## 4H-SiC in P63mc, vanadium (V, which isn't a vacancy) on Si's site next to a vacancy of Si, 4H polytype, charge -2, spin 1/2, on the hexagonal site of Si and the quasi-cubic site of Si, about C1 symmetry, nucleus: Si with 4 C at 1.83 to 1.91 Å, 1.83 Å from the atom with the most spin, the lower in isotropic coupling's size of 2 such
PBEsol on HSE06 geometries results
remark: the ground state is unsure; the isotropic part lacks core polarization
²⁹Si a_iso: 18.0 MHz
²⁹Si dipolar hyperfine coupling T (A∥ = a_iso + 2T): 0.22 MHz

## monoclinic HfO2 in P21/c, W on Hf's site, with the pure elements as reservoirs
HSE06 results
remark: a hybrid suits this metal reservoir poorly; not checked against measurements
formation energy (charge +2, Fermi level at VBM): -0.11 eV

## 2H-MoTe2 in P63/mmc, Li on Mo's site
r²SCAN+rVV10 with HSE06 band edges results
(-/0) thermodynamic transition level above the valence band edge: 0.47 eV
(-/0) thermodynamic transition level below the conduction band edge: 0.72 eV

## α-cristobalite SiO₂(101) surface with 4.9 single silanol groups per nm², O atom (in C4H11HfO3; bonded to C and Hf; one of 2 alike) of the adsorbed product of the step O-Hf(OEt)3* + H2O → O-Hf(OH)(OEt)2* + EtOH (earlier: Hf(OEt)4 monomer binds at O-H and loses OEt as EtOH), coverage = 0.61/nm2
PBEsol ΔSCF on r²SCAN+rVV10 geometries results
remark: not checked against measurements; the product may have lower forms
core-level O 1s binding-energy shift (relative to O bonded to C and Hf in gaseous Hf(OEt)4, a mean over 4 such atoms): 0.39 eV